Calculated properties

A surface Hf atom (bonded to 4 F and O, and to 2 N of the adsorbate; 0.1 Å below the adsorbate-free surface's top heavy atom) beside intact adsorbed SiH(NMe2)3 on F-terminated m-HfO₂(-111) (18.3 F nm⁻²) (surface concentration Γ = 0.76 nm⁻²) was studied in r2SCAN on r2SCAN+rVV10 geometries (remark: the surface is metastable, as it has a lower form; a bond of the surface opens), where its ground-state partial charge on Hf from Bader analysis equals 2.71 e and its Bader atomic charge q(Hf) in the core-hole final state, hole charge counted equals 2.84 e.